Simulation summary

Formula; Symmetry; Case; Theory; Remark; Result
Mn diffusion along the Σ3 (111)[1-10] symmetric tilt grain boundary in fcc Cu; -; -; RPBE; the same calculation in r2SCAN missed its lab check; E_segr vs the solute in its ground-state site in bulk Cu (<0 = bound) 0.02 eV
InGaZnO4; P2/m; Os_Ga center, Ga and Zn ordered in rows, charge +3, spin 1, about Cs symmetry, nucleus: Ga with 4 O at 1.83 to 1.93 Å, 3.28 Å from the atom with the most spin; DD-PBE0 on HSE06 geometries; -; "e²qQ/h for ⁶⁹Ga 18.3 MHz; N↑ − N↓ in the atom's Voronoi cell 0.005 electrons"
additional La atom in organosilicate glass (SiCOH) with a 25% fraction of CH2 bridging groups; -; E_F = E_CBM − E_g/2; PBEsol on r2SCAN geometries; "not checked against measurements; the glass is a bond-switching model"; stable charge state q 1 e
La on the Hf sublattice paired with a missing O atom at the 180° ferroelectric domain wall on (100) in polar orthorhombic (Pca2₁) HfO2; -; tetragonal mode preserved across the wall, polar layers in registry, charge state +1, defect pair at (0.5, 0, 0.5) and (0.25, -0.25, 0.25) in the nonpolar parent cell, 3-fold coordinated O site, one pair per 51 Å² of wall, wall motion with O remaining inside its cation tetrahedron; PBEsol on r2SCAN+rVV10 geometries; "not checked against measurements; depends on the cell's width"; E_b of the pristine domain wall (same wall area) 0.321 eV
RuTi; Pm-3m; H trapped at a vacancy of Ti, H next to 2 Ru and 2 Ti, including the vacancy's formation, H taken from H2 gas, removed Ti referred to the pure element; RPBE on rescaled r2SCAN geometries; not checked against measurements; energy of solution ΔE_sol (ZPE not included) 3.15 eV
the gas-phase ligand exchange MoOF4 + SiH3N(CH3)2 → MoO(N(CH3)2)F3 + SiH3F; -; -; PBE0-D3(BJ)//ωB97X-D3(BJ) (ωB97X-V for some structures); not checked against measurements; ΔH‡ (298 K, singlet path, vs. separated reactants) -17.3 kJ/mol
uncovered (111) face of rhodium; -; "O atom (in O2; bonded to O, and to 2 Rh of the surface) of reacted O3 (split into O (on Rh) and O2 (on Rh)), adsorbed at a surface density of 1.01 × 10¹⁴ per cm²"; RPBE ΔSCF on r2SCAN+rVV10 geometries; other products may be lower; oxygen 1s electron binding energy below the Fermi level after calibration against a single experimental peak 531.42 eV
TaNiB2; Pnma; r2SCAN structure, axes b < a < c; r2SCAN+SOC; -; "ρ₀λ product along a (constant mean free path approximation) 15.1 ×10⁻¹⁶ Ω m²; ρ₀λ product along b (constant mean free path approximation) 23.1 ×10⁻¹⁶ Ω m²; ρ₀λ product along c (constant mean free path approximation) 52.2 ×10⁻¹⁶ Ω m²; constant-mean-free-path ρλ (harmonic mean over the three principal axes) 23.3 ×10⁻¹⁶ Ω m²"
silicon (100) surface in the 2×1 reconstruction with one fluorine atom at each end of every dimer; -; "etch step (*Si)SnF3 + *Si-F → *Si + *Si + SnF4(g) (SnF4 leaving, with a neighbour's F; once the site has reacted with 2 F2; Sn in place of the reacting Si atom), in-plane cell area of 1.18 nm²"; r2SCAN+rVV10; its k-points omit Γ, so the gap may be too wide; calculated band gap of the thin slab before the reaction step, including surface states 1.63 eV
initially bare wurtzite ZnO(10-10), after adsorbing 8.9 H per nm²; -; 1.34 nm² cell; r2SCAN+rVV10; from a provisional projection; "pre-modification mean ICOHP of the back bonds to Zn that survive, at surface O that becomes bonded to 1 added H -2.56 eV; average O-Zn back-bond ICOHP after surface modification (unbroken bonds, surface O with 1 added H) -1.60 eV"
interstitial H near the monoclinic HfO2(001)/amorphous SiO2 interface; -; 3.4 Å into the amorphous SiO2 from interface 2, bonded to 1 O at charge +1, bonded to 1 Si at charge -1, Fermi level at the VBM of monoclinic HfO2, against H2 molecules; r2SCAN meta-GGA; "one site in one model; its depth differs with its charge; not checked against measurements"; formation energy, charge state +1 -2.29 eV
the gas-phase dissociation TiCl(NMe2)⁺ → Ti(NMe2) + Cl⁺; -; -; ωB97M-V//ωB97X-D3(BJ); "not checked against measurements; a ground state's spin is unsure"; reaction energy for dissociation at 0 K 11.44 eV